Calculated properties

- monolayer MoS2, after adsorbing 11.5 F per nm², 1.40 nm² cell: r2SCAN+rVV10 (remark: a rebuilt layer, which a real surface needn't reach; from a provisional projection; its electronic state is in doubt) mean Mo–S back-bond ICOHP on the unmodified surface (bonds that stay intact, surface Mo later lifted and bonded to 4 added F) -3.46 eV, mean ICOHP of unbroken Mo–S backbonds after surface modification (lifted surface Mo bound to 4 added F) -4.58 eV